Calculated properties

OFR2 gives Mg6CrMnO8 (#123) an average DOS within approximately ±0.4 eV of the Fermi level of 0.123 states/eV per atom, a spin polarisation of the electronic states near the Fermi level of -13.68 % and a maximum local spin moment of 4.371 Bohr magnetons.

HSE06 predicts that Sr4MoVO8 (#65) has an average DOS within approximately ±0.4 eV of the Fermi level of 0.021 states/eV per atom, a spin polarisation of the electronic states near the Fermi level of 73.73 % and a maximum local spin moment of 1.468 Bohr magnetons.

r2SCAN predicts that SrMg5In6 (#65) has an average DOS within approximately ±0.4 eV of the Fermi level of 0.374 states/eV per atom.

r2SCAN gives Co on the Fe site (Co_Fe) in FeIrPt6 (#12) (1 in 4) an average DOS within approximately ±0.4 eV of the Fermi level of 0.817 states/eV per atom, a spin polarisation of the electronic states near the Fermi level of -0.96 %, a total spin moment per cell of 18.46 Bohr magnetons and a maximum local spin moment of 3.556 Bohr magnetons.

MS0 predicts that Nb5Ga4 (P63/mcm) has an average DOS within approximately ±0.4 eV of the Fermi level of 0.464 states/eV per atom.

LAK predicts that As on the Sb site (As_Sb) (site 1 of 2) in Ca8Sb5Te (#82) (1 in 10) has an average DOS within approximately ±0.4 eV of the Fermi level of 0.453 states/eV per atom.

r2SCAN+D3(BJ) predicts that Mg on the Cu site (Mg_Cu) in L12 AuCu3 (#221) (8.33% Mg) has an average DOS within approximately ±0.4 eV of the Fermi level of 0.270 states/eV per atom.

HSE06 gives Sb on the Ge site (Sb_Ge) in dinickel germanide (#194) (1 in 12) an average DOS within approximately ±0.4 eV of the Fermi level of 0.394 states/eV per atom.

PBEsol predicts that Pt on the Ta site (Pt_Ta) in L12 TaRh3 (1 in 8) has an average DOS within approximately ±0.4 eV of the Fermi level of 0.789 states/eV per atom.

LDA gives Si on the Al site (Si_Al) in MnCu2Al Heusler alloy (#225) (25% Si) (remark: doubtful: the k-mesh, or the interpolation on it, may be too coarse) an average DOS within approximately ±0.4 eV of the Fermi level of 0.428 states/eV per atom and a spin polarisation of the electronic states near the Fermi level of -25.73 %.

PBEsol gives Cu on the Co site (Cu_Co) (site 2 of 2) in Fe6Co2Pd3Ni (#99) (25% Cu) an average DOS within approximately ±0.4 eV of the Fermi level of 0.815 states/eV per atom, a spin polarisation of the electronic states near the Fermi level of -52.09 %, a total spin moment per cell of 41.05 Bohr magnetons and a maximum local spin moment of 2.902 Bohr magnetons.

LDA gives Bi on the Ge site (Bi_Ge) in niobium digermanide (#153) (1 in 18) an average DOS within approximately ±0.4 eV of the Fermi level of 0.371 states/eV per atom.